compound, space group, method, remark, result
In1 Mg2 O6 Sb1, "R3, #146", r2SCAN meta-GGA, signs depend on the cell's orientation, second-harmonic coefficient (d33) -3.60 pm/V; second-harmonic coefficient (d22) 1.46 pm/V; second-harmonic coefficient (d11) 1.06 pm/V; second-harmonic coefficient (d31) -0.40 pm/V
CaMg3Si4O12, C2, r2SCAN meta-GGA, signs depend on the cell's orientation, second-harmonic coefficient (d16) -0.22 pm/V; second-harmonic coefficient (d23) 0.20 pm/V; second-harmonic coefficient (d14) 0.19 pm/V; second-harmonic coefficient (d22) -0.13 pm/V
NaHSO4·H2O, "Cc, #9", r2SCAN meta-GGA, signs depend on the cell's orientation, second-harmonic coefficient (d33) -0.37 pm/V; second-harmonic coefficient (d12) 0.36 pm/V; second-harmonic coefficient (d11) -0.34 pm/V; second-harmonic coefficient (d32) -0.15 pm/V; second-harmonic coefficient (d31) -0.06 pm/V; second-harmonic coefficient (d13) 0.00 pm/V
27R-SiC, R3m, r2SCAN meta-GGA, signs depend on the cell's orientation, second-harmonic coefficient (d33) 9.41 pm/V; second-harmonic coefficient (d31) -5.76 pm/V; second-harmonic coefficient (d22) 0.90 pm/V
Sr2YAlS5, Cmc21, r2SCAN meta-GGA, signs depend on the cell's orientation, second-harmonic coefficient (d32) 3.30 pm/V; second-harmonic coefficient (d31) -2.76 pm/V; second-harmonic coefficient (d33) 1.67 pm/V
Ru3 Sb2 Ti2, "R3m, #160", r2SCAN meta-GGA, signs depend on the cell's orientation, second-harmonic coefficient (d22) 89.9 pm/V; second-harmonic coefficient (d33) 36.2 pm/V; second-harmonic coefficient (d31) -12.8 pm/V
AgInGeS4, I-4, r2SCAN meta-GGA, signs depend on the cell's orientation, second-harmonic coefficient (d31) 17.7 pm/V; second-harmonic coefficient (d14) -17.5 pm/V
HfZrRh2Sb2, R3m, r2SCAN meta-GGA, signs depend on the cell's orientation, second-harmonic coefficient (d33) -62.1 pm/V; second-harmonic coefficient (d22) 43.3 pm/V; second-harmonic coefficient (d31) 30.5 pm/V
In2 S2 Se2 Zn1, "C2, #5", r2SCAN meta-GGA, signs depend on the cell's orientation, second-harmonic coefficient (d16) -30.7 pm/V; second-harmonic coefficient (d23) 25.3 pm/V; second-harmonic coefficient (d22) -2.05 pm/V; second-harmonic coefficient (d14) -0.97 pm/V
delta-TaON, -, r2SCAN meta-GGA, signs depend on the cell's orientation, second-harmonic coefficient (d31) 27.8 pm/V; second-harmonic coefficient (d33) -13.7 pm/V
Ba4Ta2WO12, R3m, r2SCAN meta-GGA, signs depend on the cell's orientation, second-harmonic coefficient (d31) 1.99 pm/V; second-harmonic coefficient (d33) -1.89 pm/V; second-harmonic coefficient (d22) 1.64 pm/V
Ag2 Ge1 S1 Se2, "Cmc2_1, #36", r2SCAN meta-GGA, signs depend on the cell's orientation, second-harmonic coefficient (d33) 97.1 pm/V; second-harmonic coefficient (d32) -65.7 pm/V; second-harmonic coefficient (d31) -63.0 pm/V